Simulation summary

formula, symmetry, theory, remark, result, measured
IrTe2Cl, Pca2_1, HSE06 hybrid DFT, -, theoretical minimum direct band gap 1.92 eV, -
Ag2BiSbS4, R-3m, HSE06 hybrid DFT, -, theoretical minimum direct band gap 1.21 eV, -
Li5SrMgN3, R3m, HSE06 hybrid DFT, -, theoretical minimum direct band gap 2.99 eV, -
NaTaO2, P6_3/mmc, HSE06 hybrid DFT, -, theoretical minimum direct band gap 2.38 eV, -
Cs2AuOBr, C222_1, HSE06 hybrid DFT, -, theoretical minimum direct band gap 2.80 eV, -
La2ScCl9, P6_3, HSE06 hybrid DFT, -, theoretical minimum direct band gap 5.26 eV; mass density 2.66 g/cc; E_hull (compound itself excluded from the hull) 82 meV atom⁻¹, -
half-Heusler HoPtSb, -, r2SCAN meta-GGA, 4f levels left out, theoretical minimum direct band gap 0.37 eV, -
SbB3O6, Cc, DFT (PBE), -, theoretical minimum direct band gap 4.90 eV, -
ZnSeO3·H2O, P2_1/c, r2SCAN+rVV10, -, theoretical minimum direct band gap 4.51 eV, -
BaCuNbSe4, C2, HSE06 hybrid DFT, -, theoretical minimum direct band gap 2.53 eV, -
CsGeBr2Cl, Cm, HSE06 hybrid DFT, -, theoretical minimum direct band gap 1.77 eV, -
TlAgMn2Te4, I-4, r2SCAN+rVV10, -, theoretical minimum direct band gap 0.51 eV, -
PtSnO4, I4_1md, r2SCAN meta-GGA, -, theoretical minimum direct band gap 1.30 eV, -
YbBrCl, Pnma, HSE06 hybrid DFT, -, theoretical minimum direct band gap 3.32 eV, -
AgAuGa2O4, R-3m, HSE06 hybrid DFT, -, theoretical minimum direct band gap 2.64 eV; mass density 8.76 g/cc; E_hull (compound itself excluded from the hull) 16 meV atom⁻¹, -
KTlOF2, P4/mmm, HSE06 hybrid DFT, -, theoretical minimum direct band gap 2.24 eV, -
LiCrCl2F, C2/c, r2SCAN+U, -, theoretical minimum direct band gap 2.64 eV, -
K2Fe2PdO5, R32, r2SCAN meta-GGA, -, theoretical minimum direct band gap 1.50 eV, -
ZrSe2S, P21/m, r2SCAN+rVV10, -, theoretical minimum direct band gap 0.89 eV, -
RbMgAs, P-6m2, HSE06 hybrid DFT, -, theoretical minimum direct band gap 1.20 eV, -
zinc-blende AlAs, F-43m, HSE06 hybrid DFT, -, theoretical minimum direct band gap 2.93 eV, "smallest direct gap = 3.02 eV (298 K, at zone centre)"
ZrGe2O6, C2/m, HSE06 hybrid DFT, -, theoretical minimum direct band gap 5.63 eV; mass density 5.65 g/cc, -
Pm2O3, C2/m, HSE06 hybrid DFT, 4f levels left out, theoretical minimum direct band gap 5.37 eV, -
LaLu2BiO6, Pmn2_1, DFT (PBE), -, theoretical minimum direct band gap 3.54 eV, -